crystal & functional & result \\
\hline
Al/Rh-terminated RhAl(110) with adsorbed PH & rev-vdW-DF2 & d(P_ads–Rh_surf), shortest 2.39 Å; d(P_ads–Al_surf), shortest 2.55 Å; P-H bond length of the adsorbed species 1.49 Å \\
single-atom P adsorbate on the Rh(211) facet & rev-vdW-DF2 & d(P_ads–Rh_surf), shortest 2.31 Å \\